Simulation summary

Formula & System & Method & Remark & Net Rh growth per cycle (200 °C) [atoms/nm²] & Net Rh growth per cycle (300 °C) [atoms/nm²] \\
\hline
thermal ALD growth of Rh on the Rh(111) surface by alternating pulses of (η5-C5H4Et)Rh(CO)2 and CH$_{3}$CH$_{2}$OH & doses: 10 Pa for 2 s then 100 Pa for 10 s, with 5 s purges & a mean-field microkinetic model on rev-vdW-DF2 (worse than guessing on published processes) & this model missed its lab check; the model has no sink for the precursor's carbon, so any that stays limits growth; no growth of Rh, with solid C favoured; that may be false, as this functional puts deposition too far uphill & 0.0052 & 0.017 \\